Within r2SCAN+rVV10 with HSE06 band edges, Bi on Sb's site in Al4Sb3As [P-43m] (an ordered alloy) is found to have a single stable charge state of the dopant of 0.00 e. A Ba-on-Mo substitution in 3R-MoS<sub>2</sub> was studied in DD-RSH-CAM (remark: this charge state isn't settled), where its closest barium–sulfur distance, charge state -3 equals 2.74 Å and its Ba off-site displacement, q = -3 equals 0.48 Å. the aqueous cleavage of the Ge-Ge bond of Ge(OGeH3)(GeH3)2-GeH3 (a cluster model of germanium under its native oxide) by F⁻ (3 further explicit waters, etchant at 1 mol/L, direct path with no adduct) was studied in ωB97M-V/C-PCM//B3LYP-D4 (remark: this method missed its lab check; the change with temperature is unreliable; ωB97M-V's barriers for Ge and SiGe are far above those from measured etch rates), where its log10 of the pseudo-first-order Eyring rate constant per bond in s⁻¹ at 80 °C and 1 mol/L etchant equals -7.2. gaseous SiEt3Cl (name: chlorotriethylsilane) was studied in binary-encounter-Bethe (BEB) theory on G0W0 levels//ωB97X-D3(BJ) (remark: not checked against measurements), where its incident electron energy at maximum ionization cross section equals 70 eV. an unsupported (001) nanosheet comprising 6 cationic layers of t-ZrO<sub>2</sub> (P42/nmc) (Miller indices referred to a 3.6 × 3.6 × 5.2 Å cell, 1 NH<sub>3</sub> adsorbed per 26 Å² surface cell on each side) was studied in PBEsol on r2SCAN+rVV10 geometries (remark: not checked against measurements; the film left that phase as it relaxed, and what it became depends on the search; the bare film is only metastable), where its [E(slab + n NH<sub>3</sub>) − E(bare slab) − n E(NH<sub>3</sub>)]/n equals -1.370 eV. Within HSE06 on r2SCAN geometries, a Ga atom (bonded to 5 O at 1.88 to 2.06 Å) in amorphous In-Ga-Zn oxide (In:Ga:Zn = 3:1:1) (defect-free, quenched sample 5) (remark: such values missed their lab check; a learned potential made the glass) is found to have a nuclear quadrupole coupling constant C_Q of ⁷¹Ga of -13.0 MHz. Within HSE06 (partly with r2SCAN force constants) + T-matrix and Boltzmann transport, Te on Ge's site in diamond-cubic Ge [Fd-3m] (charge +1, 1 unpaired electron, no free-carrier scattering, 1e20 defects/cm³) (remark: the same calculation in r2SCAN missed its lab check on dopants that give free carriers; leaves out scattering by the defect's spin or reorientation; from a small supercell, whose images affect the defect strongly) is found to have a κ<sub>L</sub> (300 K, defect mass perturbation only) of 56.1 W/m-K and a lattice thermal conductivity at 300 K with defect scattering from force-constant changes only of 44.5 W/m-K. Hf(NMe2)4 adsorbed on GaN(10-10), with one OH on each top Ga and one H on each top N (coverage 1.01 per nm², reacted: split into HfC6H18N3 (on O) and C2H7N (with H from the surface, unbound), 1 Hf-N bond opened) was studied in ωB97M-V//r2SCAN+rVV10 (remark: not checked against measurements; other products may be lower), where its energy of reactive adsorption from the gas phase, negative for exothermic adsorption equals -2.57 eV. Within r2SCAN on r2SCAN+rVV10 geometries, the reaction Si-Si + NH3 → Si-NH2 + H-Si of one molecule with one Si-Si bond in amorphous SiOₓ with x = 1.75 (modelled as Si40O70) (lowest found in a search over such bonds) (remark: barely checked against measurements; the glass is a bond-switching model; probably about 0.2 eV too low, to judge by coupled cluster on molecules) is found to have an E(TS) − E(free molecule) − E(empty glass) of 1.58 eV. An O atom (bonded to 1 In and 3 Zn; 3.84 Å from the defect) at interstitial H (charge -1; as a hydroxyl; nearest metals Zn at 2.4 Å, Zn at 2.5 Å, Zn at 2.7 Å, Zn at 2.8 Å and Zn at 2.8 Å) in amorphous oxide of In and Zn in the atomic ratio 1:5 was studied in LAK on r2SCAN geometries (remark: such values missed their lab check; a learned potential made the glass; it may ionize in a larger cell; metals trap two of the electrons, and in HSE06 such forms are almost never as stable as charge +1), where its ¹⁷O quadrupolar coupling constant C_Q equals 2.98 MHz. gaseous Ti(CH2Ph)Cl3 (name: (benzyl)trichlorotitanium) was studied in binary-encounter-Bethe (BEB) theory on Hartree-Fock orbitals with an ωB97M-V threshold (remark: not checked against measurements), where its electron-impact TICS at 70 eV equals 26.2 Å², its electron-impact TICS at 100 eV equals 25.5 Å², its electron-impact TICS at 200 eV equals 20.2 Å², its electron-impact TICS at 500 eV equals 11.9 Å² and its electron-impact TICS at 1000 eV equals 7.19 Å². A H interstitial next to a Zn-on-Ga substitution in monoclinic Ga<sub>2</sub>O<sub>3</sub> (Ga site, CN = 4 (O), d<sub>avg</sub> = 1.84 Å, M = 1 μB (q = +1), 0 μB (q = 0)) was studied in HSE06 hybrid DFT (remark: the host also self-traps holes; from an extrapolated curve; such barriers missed their lab check, and real ones can be far lower), where its classical hole trapping barrier from configuration-coordinate potential energy curves, defect charge 0 before capture equals 0.03 eV and its hole capture barrier from Marcus theory (initial charge state 0) equals 0.05 eV.